Simulation summary

Pt4HfS2Se8 in P-3m1 by rVV10 → density of states within about 0.4 eV of the Fermi level 0.241 states/eV per atom
GaCu6Ag in Amm2 by r2SCAN meta-GGA → density of states within about 0.4 eV of the Fermi level 0.258 states/eV per atom
IrVO5 in C2/c, neutral vanadium-site vacancy (v_V), 28-atom cell by r2SCAN meta-GGA → density of states within about 0.4 eV of the Fermi level 0.353 states/eV per atom, spin polarisation near the Fermi level 24.25 %, net spin moment of the cell 3.028 μB, largest spin moment on one atom 0.779 μB
Ag2AuPd5 in Pbam by HSE06 hybrid DFT → density of states within about 0.4 eV of the Fermi level 0.587 states/eV per atom
CoNb3Sb in P21/m by DFT-LDA → density of states within about 0.4 eV of the Fermi level 0.844 states/eV per atom
BiGaSr4 in C2/c, substitutional Pb on the Bi site (PbBi), 1 in 4 by DFT-LDA → density of states within about 0.4 eV of the Fermi level 0.789 states/eV per atom
Au2Ag in Pnma, neutral Au vacancy (site 2 of 2), 24-atom cell by DFT-LDA → density of states within about 0.4 eV of the Fermi level 0.274 states/eV per atom
AlAu in Pnma, substitutional Ga on the Au site (GaAu), 25% Ga by DFT-LDA (remark: doubtful: the cells may differ in a second way, such as a distortion that only some of them made, so their differences needn't come from the stated change) → density of states within about 0.4 eV of the Fermi level 0.271 states/eV per atom
AlAg4CuCo2 in P4mm by BEEF-vdW → density of states within about 0.4 eV of the Fermi level 0.726 states/eV per atom, largest spin moment on one atom 1.795 μB
Al6PtSr in P4/mmm by r2SCAN-L (remark: doubtful) → density of states within about 0.4 eV of the Fermi level 0.271 states/eV per atom
Ga3Y10As3 in P-62m, neutral Ga-on-Y antisite defect (GaY) (8-fold site), 32-atom cell by r2SCAN-L → density of states within about 0.4 eV of the Fermi level 0.650 states/eV per atom
Bi2Pd3S2 in I213, neutral Pd self-interstitial (Pd_i), 28-atom cell by vdW-DF2 → density of states within about 0.4 eV of the Fermi level 0.292 states/eV per atom
Mo3TaSe6Te2 in P1, substitutional I on the Te site (ITe) (next to 1 Mo and 2 Ta), 1 in 4 by MGGAC → density of states within about 0.4 eV of the Fermi level 0.205 states/eV per atom
Ti3Mo2Co in P4/mmm, neutral Mo vacancy, 24-atom cell by r2SCAN meta-GGA → density of states within about 0.4 eV of the Fermi level 0.990 states/eV per atom, spin polarisation near the Fermi level 4.36 %, net spin moment of the cell 1.184 μB, largest spin moment on one atom 1.318 μB
CsMnAs in P4/nmm by SOGGA11 (remark: doubtful: the cell's symmetry or starting geometry may have kept it from a lower structure) → density of states within about 0.4 eV of the Fermi level 0.427 states/eV per atom
MoW4Ta5 in P4/mmm, substitutional Hf on the Ta site (HfTa) (site 3 of 3), 1 in 20 by r2SCAN meta-GGA → density of states within about 0.4 eV of the Fermi level 0.779 states/eV per atom
RuSc6P2 in P31m, substitutional Ti on the Sc site (TiSc) (11-fold site), 1 in 18 by DFT (PBEsol) → density of states within about 0.4 eV of the Fermi level 0.980 states/eV per atom
Bi2SnGa2 in I4/mmm, substitutional Ge on the Sn site (GeSn), 1 in 5 by r2SCAN meta-GGA → density of states within about 0.4 eV of the Fermi level 0.510 states/eV per atom
Ba4PtPdBr2 in P2/m, neutral Pt vacancy, 32-atom cell by DFT-LDA → density of states within about 0.4 eV of the Fermi level 0.535 states/eV per atom
PdCo in Pmma by DFT (PBEsol) (remark: doubtful) → density of states within about 0.4 eV of the Fermi level 1.144 states/eV per atom, largest spin moment on one atom 1.897 μB, energy of mixing from Co and Pd in the P63/mmc structure 51.18 meV/atom [experimental value: PdCo (phase not stated): ordered moment = 1.97 μB (for Co, neutron diffraction)]
FeMn5Ge3 in P63/mcm by r2SCAN meta-GGA → density of states within about 0.4 eV of the Fermi level 0.560 states/eV per atom, spin polarisation near the Fermi level -41.22 %, largest spin moment on one atom 3.551 μB
Ti3CoS6 in R-3, neutral Ti vacancy (site 1 of 2), 30-atom cell by mTASK (remark: doubtful: the cells may be in different spin or electronic states, so their differences needn't come from the stated change) → density of states within about 0.4 eV of the Fermi level 0.345 states/eV per atom
InAuO2 in R-3m, neutral In-on-Au antisite defect (InAu), 28-atom cell by DFT (PBEsol) → density of states within about 0.4 eV of the Fermi level 0.074 states/eV per atom
Zr3Co4Ge2Si2 in Immm, neutral Co-on-Ge antisite, 33-atom cell by DFT (PBEsol) → density of states within about 0.4 eV of the Fermi level 0.780 states/eV per atom
RuZrHfSi2 in C2/m by r2SCAN meta-GGA → density of states within about 0.4 eV of the Fermi level 0.448 states/eV per atom
Nb10Si7 in P-31m, substitutional Zn on the Si site (ZnSi) (6-fold site), 1 in 14 by r2SCAN+SOC → density of states within about 0.4 eV of the Fermi level 0.468 states/eV per atom
Al10CuPtW4 in I4/mmm by SOGGA → density of states within about 0.4 eV of the Fermi level 0.351 states/eV per atom
MoNaO2 in P-1, neutral O-site vacancy (VO) (site 4 of 4), 32-atom cell by DFT (PBEsol) → density of states within about 0.4 eV of the Fermi level 0.108 states/eV per atom
Ti2Mo2CN3 in P3m1, Sn substituting for Ti (next to 3 C and 3 N), 1 in 8 by DFT-LDA (remark: doubtful: the cells may differ in a second way, such as a distortion that only some of them made, so their differences needn't come from the stated change) → density of states within about 0.4 eV of the Fermi level 0.427 states/eV per atom, net spin moment of the cell 0.000 μB
CuPt6Sb in P4/mmm, substitutional Zn on the Pt site (ZnPt) (next to 4 Cu and 8 Pt), 1 in 24 by r2SCAN meta-GGA → density of states within about 0.4 eV of the Fermi level 0.647 states/eV per atom
Rh2ScSi in I4/mmm, neutral Sc-site vacancy (VSc), 32-atom cell by r2SCAN+SOC → density of states within about 0.4 eV of the Fermi level 0.324 states/eV per atom
V2Ta2N3 in Fmmm by r2SCAN meta-GGA → density of states within about 0.4 eV of the Fermi level 0.523 states/eV per atom